Simulation summary

W adatom on Cu(100) | transition-state theory on r2SCAN+rVV10 (remark: this method missed its lab check on barriers; functionals disagree on its spin) | rate per path of hopping in the easiest direction (25 °C) 14 s⁻¹ | rate per path of hopping in the easiest direction (100 °C) 2600 s⁻¹ | rate per path of hopping in the easiest direction (250 °C) 960000 s⁻¹ | rate per path of hopping in the easiest direction (400 °C) 2.6e+07 s⁻¹
single Ru adatom on Ru(0001) with 25% of the surface-layer atoms replaced by Pb | transition-state theory on PBEsol (remark: not checked against measurements; the adatom is metastable, as it's lower once it enters or rearranges the surface; the added element's arrangement is assumed) | rate per path of hopping in the easiest direction (25 °C) 1.6e-07 s⁻¹ | rate per path of hopping in the easiest direction (100 °C) 0.0013 s⁻¹ | rate per path of hopping in the easiest direction (250 °C) 36 s⁻¹ | rate per path of hopping in the easiest direction (400 °C) 10000 s⁻¹